HSE gives intermetallic Gd₅YAg₄Al₂ [I4/mmm] a computed electronic band gap of 0.00 eV.
r²SCAN predicts that intermetallic Mg₂CdPd₃Zn₂ [Immm] has a density of states N(E) averaged over approximately EF ± 0.2 eV of 0.268 states/eV per atom.
rVV10 predicts that TaMoSe₃Te [P3m1] has a lowest optical phonon frequency at Γ (imaginary shown as negative) of 19.74 cm-1.
SevenNet-l3i5 (machine-learned potential) predicts that IrPtGe [P-62m] has a bulk modulus K of 214 GPa.